Calculated properties

crystal & symmetry & system & theory & result \\
\hline
RbLiSO & P3m1 & - & DFT-PBE & electron effective mass m* 0.97 m0 \\
Li4NbO4 & I4/m & +1% biaxial strain in the (001) plane & PET-OMat-S (machine-learned potential) & ΔE vs. the undeformed cell 0.736 meV per atom; direction-averaged in-plane stress σip (positive for tension) 0.951 GPa \\